Task: estimate the DFT-HSE06 result for a (1 1 0)-oriented orthorhombic Hf₃TaNi₂ surface (Fmm2) (thickness t = 6.6 Å).
Answer: WF 3.8 eV

Task: estimate the BEEF-vdW result for the (010) surface of RuIrCo3 (Imm2) (5.3 Å film).
Answer: WF 5.1 eV